- α-cristobalite SiO2(101) with 4.9 single silanols per nm², C atom (in C12H21O5Ti; bonded to 3 C and Ti; C-C 1.38 to 1.52 Å, C-Ti 2.65 Å; one of 2 alike) of the adsorbed product of the step O-Ti(C5Me5)(OMe)2* + O3 → O-Ti(OMe)2(C5Me5O3)* (earlier: Ti(C5Me5)(OMe)3 binds at O-H and loses OMe as MeOH), coverage 0.61 per nm²: HSE06 ΔSCF on r²SCAN+rVV10 geometries (remark: not checked against measurements; the product may have lower forms) core-level C 1s binding-energy shift (relative to C bonded to 3 C and Ti in gaseous Ti(C5Me5)(OMe)3) 0.42 eV
- clean α-Al2O3(0001), C atom (bonded to 3 H and Al, and to Al of the surface; one of 2 alike) of intact adsorbed AlMe2(OiPr), adsorbed at an areal density of 0.73/nm²: HSE06 ΔSCF on r²SCAN+rVV10 geometries (remark: not checked against measurements; at best metastable, as a reacted form is lower) core-level C 1s binding-energy shift (relative to C bonded to 3 H and Al in gaseous AlMe2(OiPr)) -0.09 eV